First-principles data

r²SCAN gives Ni3Fe2Cu3 in Cmmm (remark: doubtful: the cell and its end members may not have kept one structure) a mixing energy relative to Ni₃Cu₅ and Ni₃Fe₅ in the Cmmm structure of 26.65 meV atom⁻¹.
WC predicts that Ni3Fe4Cu in Cmmm (remark: doubtful: it includes the strain energy of another functional's geometry) has a mixing energy relative to Ni₃Cu₅ and Ni₃Fe₅ in the Cmmm structure of -12.44 meV atom⁻¹.